## lithium hexafluorohafnate (P-31m, trigonal)
DFT-PBEsol results
formation energy per atom: -3.5 eV per atom

## SrBa3S4 (P4/mmm, tetragonal)
DFT-PBEsol results
average volume per atom: 31 Å^3/atom

## Ba3B2Hf3O12 (P-62m, hexagonal)
DFT-PBEsol results
lowest zone-center optical phonon frequency (negative if imaginary): 55.42 1/cm
average ε∞: 3.964
zero-frequency electronic refractive index (directional average): 1.991
birefringence n∥ − n⊥ relative to the optic axis: 0.050

## MoPd4 (I4/m, tetragonal), (001) biaxial strain, ε∥ = +3%, ε⊥ = 0
DFT (LDA) results
average DOS within approximately ±0.2 eV of the Fermi level: 0.832 states/eV per atom
energy relative to the unstrained structure: 38.76 meV atom⁻¹
average of the two in-plane principal stresses (tension taken as positive): 13.50 GPa